C54 TiSi2, dilute solid solution of magnesium | r²SCAN | solution energy of Mg on the Si site 1.65 eV | E_sol(Mg_Si) at the solubility limit 1.95 eV | relaxation volume of Mg on the Si site 8.1 Å³ | Eb(Mg_Si–vacancy) 0.99 eV